Computed values

Q: What does HSE03 give for SnO2 (tin oxide) (I4_1/amd, #141) (on the lattice of TiO2)?
A: The computed minimum direct energy gap is 5.842 eV.
Measurements on unstrained SnO2 (P42/mnm) find a band gap of 3.5 eV (approximate).

Q: What does HSE06 give for Tl2PbO3 (thallium lead oxide) (Cmcm, #63) (on the lattice of Cs2PbO3)?
A: The computed minimum direct energy gap is 1.426 eV.

Task: estimate the HSE06 result for Ga3P2As (P3m1, #156).
Answer: computed minimum direct energy gap 1.677 eV

Task: estimate the PBEsol result for a nanosheet of Ge4NBr4Cl.
Answer: computed minimum direct energy gap 2.233 eV